Simulation summary

a free-standing (100) film of 2 cation layers cut from polar orthorhombic (Pca21) HfO2 (polar axis c, bare) was studied in one-shot HSE06 on r2SCAN+rVV10 orbitals and geometries (remark: not checked against measurements; the film left that phase as it relaxed, and what it became depends on the search), where its slab energy in excess of the bulk crystal divided by the total area of both surfaces equals 1.301 J m-2 and its ΔE vs. bulk monoclinic (P21/c) equals 1098.0 meV per cation.
Within r2SCAN on r2SCAN+rVV10 geometries, an unsupported 5-cation-layer (111) slab cleaved from ferroelectric o-ZrO2 (Pca21) (c as the polar axis, negative surface decorated with H⁺ and positive surface with OH⁻, 1 of each per 1×2 cell of area 92 Å²) (remark: not checked against measurements; includes the effect of the field from its faces' net charge) is found to have a surface excess energy per unit area relative to the parent crystal and gaseous H2O at 0 K, averaged over both sides of 1.133 J m-2, a total energy referenced to the bulk monoclinic (P21/c) crystal and isolated H2O molecules at T = 0 K of 373.4 meV per cation and a reaction energy ΔE per +/− charge pair deposited on the surfaces of the adsorbate-free slab, with H2O as reactant (negative if downhill) of -2.468 eV.
Within HSE06 on r2SCAN+rVV10 geometries, a free-standing (001) film of 8 cation layers cut from tetragonal (P42/nmc) Hf0.5Zr0.5O2 (indexed on a 3.6 × 3.6 × 5.2 Å cell, Hf and Zr in alternate planes, with 2 × (O replaced by 2 F) on each face per 26 Å² cell) (remark: not checked against measurements; the film left that phase as it relaxed, and what it became depends on the search) is found to have a surface excess energy per unit area, averaged over the top and bottom surfaces and referenced to the crystal and free HF and H2O at 0 K of -1.207 J m-2, a ΔE vs. bulk m-phase (P21/c) and free HF and H2O at 0 K of -117.1 meV per cation, a surface reaction energy for HF on the bare film, per O swapped for 2 F with H2O eliminated (negative if downhill) of -2.006 eV and an absolute electrostatic potential energy difference between the vacuum regions on either side of the slab of 0.00 eV.